| Compound | Case | Functional | Remark | per-cell infrared absorption intensity for light polarized normal to the surface [km/mol] |
|---|---|---|---|---|
| (101) surface of α-cristobalite SiO₂ with 4.9 Q³ silanols/nm² | band of the antisymmetric C-H stretch of CH3 bonded to O (6 modes per cell) at the reacting site after the step Hf-O-H* + Ti(OMe)4 → Hf-O-Ti(OMe)3* + MeOH (earlier: HfCl4 binds at O-H and loses Cl as HCl, then H2O replaces the grafted group's Cl with OH, releasing HCl (three times)), 1.6 nm² cell | r²SCAN+rVV10 | not checked against measurements; the product may have lower forms | 38 |